Calculated properties

LAK on r²SCAN geometries gives a metal with a share of the trapped electrons at an O vacancy holding one H (charge -1; with two electrons trapped on metals) in amorphous mixed oxide of indium, gallium and zinc in the atomic proportions 1:3:6 (remark: such values missed their lab check; a learned potential made the glass; most sites may ionize in a larger cell; some sites include a lasting rearrangement of the glass; most sites are probably less stable than at charge +1) a magnitude of the ⁶⁷Zn quadrupole coupling constant C_Q, averaged over 21 sites where the metal is Zn of 26.3 MHz, a minimum magnitude of the ⁶⁷Zn quadrupolar coupling constant C_Q over 21 sites where that atom is Zn of 8.7 MHz, a ⁶⁷Zn NMR quadrupolar coupling magnitude abs(C_Q), highest of 21 Zn sites of 50.5 MHz and a 1σ spread in the magnitude of C_Q(⁶⁷Zn) across 21 Zn sites of 11.0 MHz.

r2SCAN meta-GGA gives an O atom (bonded to 1 In and 2 Ga; 2.73 Å from the defect) at an O vacancy holding one H (charge -1; as H on metal; the missing O was bonded to 3 Ga; nearest metals Ga at 1.8 Å, Ga at 1.8 Å, Ga at 2.0 Å, Ga at 3.3 Å and Ga at 3.6 Å) in amorphous In-Ga oxide (In:Ga = 1:5) (remark: such values missed their lab check; a learned potential made the glass; metals trap two of the electrons, and in HSE06 such forms are almost never as stable as charge +1) a ¹⁷O QCC (C_Q) of 4.70 MHz and an asymmetry ηQ of the quadrupole coupling tensor of 0.34.

RPBE//rev-vdW-DF2 predicts that atomic H on Rh(111) pre-covered by 1,1,1,5,5,5-hexafluoropentane-2,4-dionate at 1.3 per nm² (1.57 nm² cell, hfac: hexafluoroacetylacetonate) (remark: the same calculation in rev-vdW-DF2 missed its lab check on clean surfaces; the clean surface's cell may differ in width) has a coverage-induced change in adsorption energy from the clean surface (positive if weaker) of 0.02 eV.

r2SCAN meta-GGA gives an O atom (bonded to 1 In and 3 Zn; 3.78 Å from the defect) at an O vacancy holding one H (charge +1; as H on metal; the missing O was bonded to 4 Zn; nearest metals Zn at 1.9 Å, Zn at 1.9 Å, Zn at 1.9 Å, Zn at 2.2 Å and Ga at 3.4 Å) in amorphous mixed oxide of indium, gallium and zinc in the atomic proportions 5:1:6 (remark: not checked against measurements; a learned potential made the glass; without the cell's charged background, about 0.2 eV higher per unit of positive charge; with the core hole its sign may differ) an O 1s binding energy shift in the initial-state approximation, relative to the O mean in the pristine film of 0.35 eV and an O 1s BE shift (initial state only, same atom, defective minus pristine) of -0.06 eV.

r²SCAN+rVV10 predicts that a single Co adatom on Ta(110) with Pd in a quarter of its top layer (remark: functionals disagree on its spin; the added element's arrangement is assumed) has an adatom–Ta bond length (shortest) at the lowest-barrier diffusion transition state of 2.41 Å, an adatom height at the transition state of the easiest hop, relative to the clean surface's outermost atom of 1.76 Å, a Bader charge in the transition state (TS) of the easiest hop of -0.17 e and an abs(ms) of the adatom from Hirshfeld partitioning, saddle point of the lowest-barrier hop of 2.05 Bohr magnetons.

r²SCAN+rVV10 gives antipolar orthorhombic (Pbca) ZrO2 with Pr on 18.8% of the cation sites and compensating vacancies on 4.69% of the O sites (stress-free, one quasi-random Zr26Pr6O61 cell) (remark: not checked against measurements) a relative energy with respect to the monoclinic phase of -17.0 meV per formula unit.

RPBE on rescaled PBEsol geometries predicts that a free-standing 0.68 nm thick (111) film of Pt [Fm-3m] (3 atomic layers, with 7.5 O atoms/nm² adsorbed in an ordered layer on the top face, 300 K, current along [10-1]) (remark: not checked against measurements) has a ballistic conductance per unit width G/W of 8.38 G₀/nm, an area-normalized ballistic conductance of 0.940 ×10¹⁵ S/m², a Sharvin conductance per unit area relative to the bulk value of 0.467, a relative conductivity σ/σ_bulk (constant-τ approximation, same τ for both) of 0.281 and a ballistic conductance ratio G/G_clean (same crystallographic direction) of 0.519.

rev-vdW-DF2//r²SCAN+rVV10 predicts that the etch step *AsH2 + *AsH → *As + AsH3(g) (AsH3 forming from AsH2 and a neighbouring AsH; once the site has reacted with 3 HCl) on unpassivated In0.5Ga0.5As(110) surface (1.46 nm² surface cell) (remark: not checked against measurements; includes a rearrangement after desorption; other bonds change too; the alloy is an ordered stand-in; the product's form varies between like surfaces) has a desorption energy of the gas-phase product of -0.25 eV.

r2SCAN meta-GGA gives B on Al's site next to O on N's site in wurtzite AlN [P63mc] (charge 0, Cs symmetry, atom: the defect's B, with 3 N as neighbours) a largest wavenumber from the one-atom partial Hessian (rest of the lattice frozen) of 700 1/cm, an Einstein-oscillator wavenumber ν̃_E for one atom vibrating along its second-stiffest axis in an otherwise rigid lattice of 698 1/cm and a single-atom vibrational frequency in the softest direction with all other atoms frozen of 576 1/cm.

transition-state theory with Eckart tunneling on r²SCAN-D4//ωB97X-D3(BJ) gives the gas-phase protolysis Rh(cod)Cp + HBr → Rh(cod)Br + CpH (cod: 1,5-cyclooctadiene) (remark: the same calculation in ωB97M-V missed its lab check on rates) a log10 rate constant (cm3 molecule-1 s-1, 100 °C, high-P limit) of -19.3, a log10 rate constant (cm3 molecule-1 s-1, 200 °C, high-P limit) of -18.1, a log10 rate constant (cm3 molecule-1 s-1, 300 °C, high-P limit) of -17.4 and a log10 rate constant (cm3 molecule-1 s-1, 400 °C, high-P limit) of -16.8.

r²SCAN with half a core hole predicts that an O atom (neighbours Zn at 1.93 Å (which has 4 O), Zn at 1.93 Å (4 O), Zn at 1.93 Å (4 O)) in amorphous mixed oxide of indium, gallium and zinc in the atomic proportions 2:1:3 (defect-free quenched configuration #2, spectral broadening 1 eV, measured ZnO peak used as the energy calibration standard) (remark: such values missed their lab check; a learned potential made the glass) has an oxygen K-edge photoabsorption onset (defined by σ reaching 0.25 Mb) of 531.42 eV, a center of gravity of the O K-edge absorption from 528 to 548 eV of 538.54 eV and an O K-edge NEXAFS peak energy (sole peak) of 536.8 eV.

RPBE//rev-vdW-DF2 predicts that the reaction cyclo[CH2CH2CH2CH2CH2]* → cyclo[CH2CH2CH2CH2CH]* + H* on Al/Cu-terminated θ-CuAl2(101) has a transition-state level on the energy profile, with the gas-phase reactant as zero of 1.88 eV.